When the monoclinic TiAlV2C4 (0 1 0) surface (C2/m) (thickness t = 4.4 Å) is calculated with DFT (PBEsol) (remark: doubtful: the cells may differ in a second way, such as a distortion that only some of them made, so their differences needn't come from the stated change), the surface energy is 3.42 J/m2.
We ran hybrid DFT (HSE06) on a N substitutional on O (NO) in tetragonal magnesium selenate (I-4) (site fraction 1/16) and found that its calculated widest gap near the Fermi level is 3.019 eV, its calculated gap between filled and empty levels is 3.019 eV, its net spin moment of the cell is 1 μB and its largest spin moment on one atom is 0.636 μB.